DFT results

PW91 run on Nb₄Zn₂AgAl₆Si₃ (Pmm2) (remark: doubtful: it includes the strain energy of another functional's geometry) finished: ΔE_mix vs. Pmm2 Nb₄Zn₃Al₆Si₃ and Pmm2 Nb₄Ag₃Al₆Si₃ = 23.35 meV atom⁻¹